DFT results

formula, symmetry, functional, remark, site magnetic moment (max.) [μB], saturation magnetisation μ_0M_s [T], magnitude of the spin polarisation P at the Fermi energy [%], energy of the lowest non-ferromagnetic order relative to the ferromagnetic state [meV per magnetic atom]
Zn2Mn6CN, "P4/mmm, #123", r²SCAN, the magnetic order is undecided, 3.27, 0.54, 15, -18